Simulation summary

PBEsol gives Ni5GeSn (space group No. 123) an elastic constant C33 of 237.9 GPa, an elastic constant C44 of 95.85 GPa, a Poisson's ratio (Hill average) of 0.331, a longitudinal speed of sound in a polycrystal of 5.367 km/s, a transverse speed of sound in a polycrystal of 2.700 km/s and an elastic Debye temperature of 385.0 K. HSE06 gives caesium arsenate (Cs3AsO4) (space group No. 173) an elastic constant C33 of 15.91 GPa, an elastic constant C44 of 5.73 GPa, a Poisson's ratio (Hill average) of 0.343, a longitudinal speed of sound in a polycrystal of 1.679 km/s, a transverse speed of sound in a polycrystal of 0.821 km/s and an elastic Debye temperature of 88.15 K. PBEsol gives SrSnC (space group No. 129) an elastic constant C33 of 133.5 GPa, an elastic constant C44 of 35.80 GPa, a Drude plasma energy (mean over directions) of 2.580 eV, a Drude plasma energy (in the basal plane) of 2.705 eV, a Drude plasma energy (along c) of 2.311 eV and a resistivity times mean free path, ρλ (mean over directions) of 30.61 10⁻¹⁶ Ω m². PBEsol predicts that YCu4Zn2 (space group I4/mmm) has an elastic constant C33 of 219.1 GPa, an elastic constant C44 of 33.30 GPa, a Poisson's ratio (Hill average) of 0.340, a longitudinal speed of sound in a polycrystal of 4.677 km/s, a transverse speed of sound in a polycrystal of 2.303 km/s and an elastic Debye temperature of 318.1 K. PBEsol predicts that CaNiPdSi2 (space group No. 119) has an elastic constant C33 of 193.5 GPa, an elastic constant C44 of 61.94 GPa, a Poisson's ratio (Hill average) of 0.307, a longitudinal speed of sound in a polycrystal of 5.864 km/s, a transverse speed of sound in a polycrystal of 3.097 km/s and an elastic Debye temperature of 408.8 K. PBEsol gives CaMgRh2N2 (space group P4/mmm) an elastic constant C33 of 683.1 GPa, an elastic constant C44 of 42.09 GPa, a Poisson's ratio (Hill average) of 0.326, a longitudinal speed of sound in a polycrystal of 5.812 km/s, a transverse speed of sound in a polycrystal of 2.953 km/s and an elastic Debye temperature of 407.9 K. PBEsol predicts that ordered Ta0.5Nb0.5SiP (space group No. 99) has an elastic constant C33 of 418.6 GPa, an elastic constant C44 of 53.87 GPa, a Drude plasma energy (mean over directions) of 2.591 eV, a Drude plasma energy (in the basal plane) of 2.474 eV, a Drude plasma energy (along c) of 2.812 eV and a resistivity times mean free path, ρλ (mean over directions) of 33.23 10⁻¹⁶ Ω m². r²SCAN gives ordered ZnS0.25Se0.5Te0.25 (space group No. 82) an elastic constant C33 of 87.78 GPa, an elastic constant C44 of 40.69 GPa, a Poisson's ratio (Hill average) of 0.297, a longitudinal speed of sound in a polycrystal of 4.465 km/s, a transverse speed of sound in a polycrystal of 2.401 km/s and an elastic Debye temperature of 279.6 K. PBEsol predicts that Ti4NbC4 (space group No. 87) has an elastic constant C33 of 491.4 GPa, an elastic constant C44 of 135.6 GPa, a Poisson's ratio (Hill average) of 0.213, a longitudinal speed of sound in a polycrystal of 9.000 km/s, a transverse speed of sound in a polycrystal of 5.433 km/s and an elastic Debye temperature of 799.0 K. PBEsol predicts that SrLaRh2N2 (space group No. 115) has an elastic constant C33 of 137.1 GPa, an elastic constant C44 of 34.33 GPa, a Poisson's ratio (Hill average) of 0.319, a longitudinal speed of sound in a polycrystal of 5.109 km/s, a transverse speed of sound in a polycrystal of 2.635 km/s and an elastic Debye temperature of 336.5 K. HSE06+D3(BJ) predicts that Y3BiSe4F4 (space group No. 156) has an elastic constant C33 of 100.1 GPa, an elastic constant C44 of 41.62 GPa, a highest zone-centre vibration of the computed cell of 380.1 cm⁻¹, an energy of mixing from BiSeF and YSeF in the P3m1 structure of -6.612 meV/atom, a Poisson's ratio (Hill average) of 0.272 and a longitudinal speed of sound in a polycrystal of 4.617 km/s. PBEsol predicts that SrMgAl3 (space group No. 119) has an elastic constant C33 of 113.7 GPa, an elastic constant C44 of 46.53 GPa, a Poisson's ratio (Hill average) of 0.200, a longitudinal speed of sound in a polycrystal of 6.060 km/s, a transverse speed of sound in a polycrystal of 3.710 km/s and an elastic Debye temperature of 428.4 K.